First-principles data

| formula | space group | system | observed | method | remark | result |
|---|---|---|---|---|---|---|
| BaMgBiF | P4/nmm, No. 129 | - | - | DFT-r2SCAN | - | E_form -2.10 eV atom⁻¹ |
| CsAg₂RhF₆ | R3̄, No. 148 | +1.6% uniaxial deformation along [112̄0] | - | AK13 | - | ε∞ (isotropic average) 2.644; directionally averaged long-wavelength refractive index 1.626 |
| NaCuF2 | R-3m | - | - | DFT-PBEsol | - | conduction-band effective mass 1.09 m₀ |
| CsCuClBr | Cmcm, No. 63 | - | - | DFT-PBEsol | - | bulk modulus K 23 GPa |
| 4H-ZnS | - | -0.5% uniaxial deformation along [0001] | unstrained ZnS (4H, P63mc): band gap = 3.85 eV | DFT-HSE06 | - | computed lowest direct bandgap 3.323 eV; total energy per atom referenced to zero strain 0.180 meV atom⁻¹; longitudinal stress in uniaxial tension (+) or compression (−) -1.119 GPa |
| bismuthinite (Bi₂S₃) | Pnma, No. 62 | - | band gap = 1.3 eV (direct) | GW (G₀W₀@r²SCAN) | - | computed energy gap 1.87 eV |
| Rh₂AgIn₃ | P4/mmm, No. 123 | - | - | SevenNet-l3i5 (machine-learned potential) | - | bulk modulus K 104 GPa |
| MgZn₅Se₄Te₂ | P31m, No. 157 | - | - | r²SCAN+D3(BJ) | - | hole effective mass (harmonic mean over directions) 0.329 m₀ |
| Rb3K2AgO2Te | P-4m2 | - | - | DFT-r2SCAN | - | largest normal-mode wavenumber at the simulation cell's Brillouin-zone center 526.8 1/cm; enthalpy of mixing ΔH_mix from the P4/mmm end members Rb₅AgO₂Te and K₅AgO₂Te 6.963 meV atom⁻¹ |
| MgZr3C | Pm-3m | - | - | MACE-MPA-0 (machine-learned potential) | without LO-TO splitting | top zone-centre optical mode 334 1/cm |
| LaZrCo2Si2 | P-3m1 | -3% biaxial strain in the (0001) plane | - | DFT-HSE06 | - | atomic volume 16.9 Å³/atom |
| CaAg3Au2 | Imm2 | - | - | DFT-r2SCAN | - | E_form -0.32 eV atom⁻¹ |